- GaNiPt2 in #123, tin substitutional on gallium (SnGa), substituted fraction x = 1/8: GGA-PBEsol lattice constant a 3.872 Å, lattice constant c 3.663 Å, mean distance from the doped site to its 12 nearest neighbours 2.731 Å, change in volume per atom 1.517 %
- GaB4As3PSb in #1: HSE (remark: doubtful) electron effective mass 0.29 m_e
- Yb9Si13Ge2 in #8, intermediate pair configuration: r2SCAN-L (remark: doubtful) density of states within about 0.4 eV of the Fermi level 0.371 states/eV per atom
- Ga4N3P in #160, neutral phosphorus-site vacancy (VP), 32-site supercell, all Δμ = 0 relative to the elemental phases: r2SCAN+SOC formation energy 0.76 eV
- (11-20)-oriented GaAuHf4N2 surface in #187, t_film = 6.4 Å: r²SCAN mean distance to the nearest neighbour 2.271 Å, distance between the film's outermost nuclei 5.028 Å, shortest distance between two atoms 2.051 Å
- (100)-oriented Al2CuAsSe2 surface in #119, t_film = 9.9 Å: HSE computed band gap 0.00 eV
- modified-fluorite RuO2, arsenic substitutional on oxygen (AsO), substituted fraction x = 1/16: r2SCAN+rVV10 (remark: doubtful: it includes the strain energy of another functional's geometry) substitution energy 4.61 eV
- Ru4VSc3 in #123: r²SCAN density of states within about 0.4 eV of the Fermi level 0.539 states/eV per atom
- Al5Zn3 in #166: LDA volume 15.0 Å³/atom
- CuAgScY, thin film exposing the (110) face, around 10 angstroms thick, outermost yttrium swapped out for lutetium: optB88-vdW density of states within about 0.2 eV of the Fermi level 0.935 states/eV per atom
- Ta2Ru3IrAl2 in P4mm, (110) surface, 8.7 Å film: HISS (remark: doubtful: it includes the strain energy of another functional's geometry) surface energy 2.41 J/m2
- (10-10)-oriented Rh3W surface in #194, t_film = 4.7 Å: HSE work function 5.05 eV
- (010)-oriented GaTlO2 surface in #46, t_film = 4.0 Å: GW (G₀W₀@PBEsol) computed band gap 4.57 eV
- (100)-oriented GaCd2AgO4 surface in #121, t_film = 12.8 Å: r2SCAN+D3(BJ) electron affinity 6.33 eV
- AlZnBaSi2 in #119, cobalt substitutional on silicon (CoSi), 10% Co doping: PBEsol+DMFT largest lasting moment of a d shell in the paramagnet 0.180 μB, largest instantaneous moment of a d shell 1.325 μB
- (100)-oriented ordered AlP0.5As0.5 surface in #29, t_film = 3.4 Å: LDA ionization potential 5.90 eV